Calculated properties

r²SCAN run on monoclinic La6CN2O3 (C2/m), neutral missing lanthanum atom (v_{La}) (next to 3 N and 3 O), supercell of 36 atoms finished: mean outward shift of the defect site's first shell of neighbours = 0.300 Å, largest shift of a host atom = 0.346 Å
HSE06 run on rhombohedral MgY4Zn2Al intermetallic (R-3m), (10-10) slab, 4.4 Å thick layer (remark: doubtful: it includes the strain energy of another functional's geometry) finished: surface energy = 1.19 J/m²
LDA run on In3Al2P5 (C2/m) finished: formation energy = -0.16 eV per atom
GGA-PBEsol run on tetragonal calcium platinum gallium silicide (Ca2Pt4GaSi3) (P-4m2), neutral platinum on the silicon site (Pt_{Si}) (5-fold site), relative to the pure elements, supercell of 40 atoms finished: formation energy = 1.52 eV
r²SCAN run on rhombohedral Ru2CoNi2Al3 intermetallic (R3m), (11-20) slab, 4.1 Å thick layer finished: surface energy = 2.18 J/m²
HSE06 run on tetragonal ordered Hf0.2Zr0.8Zn (P4/mmm) finished: density of states within about 0.2 eV of the Fermi level = 0.162 states/eV per atom
rVV10 run on NbWS2Te2 (Cm) finished: theoretical band gap = 0.00 eV
r²SCAN run on cubic iron germanide (Fe13Ge3) (Pm-3m) finished: density of states within about 0.4 eV of the Fermi level = 0.667 states/eV per atom, spin polarisation near the Fermi level = -42.19 %, largest spin moment on one atom = 2.763 μB
GGA-PBEsol run on wurtz-kesterite Ag2FeSiS4, bismuth dopant on a silicon site (Bi_{Si}), substitution level 1/4 finished: density of states within about 0.4 eV of the Fermi level = 0.370 states/eV per atom, spin polarisation near the Fermi level = -62.87 %, net spin moment of the cell = 16.99 μB, largest spin moment on one atom = 3.137 μB
MACE-MPA-0 (machine-learned potential) run on NbCo2Al3 (P4/mmm), neutral Co vacancy, 24-atom cell, from the pure elements finished: formation energy = 1.15 eV
GAM run on trigonal In4Ga2As3Sb3 (P3m1), tin dopant on an indium site (Sn_{In}) (site 4 of 4), substitution level 1/12 finished: theoretical gap between filled and empty levels = 0.000 eV
rSCAN run on tetragonal AlB4N5 (I-4), neutral missing nitrogen atom (v_{N}) (3-fold site), supercell of 30 atoms finished: net spin moment of the cell = 1 μB, largest spin moment on one atom = 0.241 μB
LDA run on YGeS (I4/mmm), (100) surface, 3.7 Å film finished: work function = 4.65 eV
mBEEF run on Au3In2Bi2 (C2/m) (remark: doubtful: it includes the strain energy of another functional's geometry) finished: formation energy = -0.11 eV per atom
HSE06 run on VPt3 (Pm-3m), Sc substituting for Pt, 1 in 24 finished: substitution energy = -1.63 eV
WC run on cubic cesium tin fluoride (Cs2SnF6) (Fm-3m) (remark: doubtful: it includes the strain energy of another functional's geometry) finished: formation energy = -2.77 eV per atom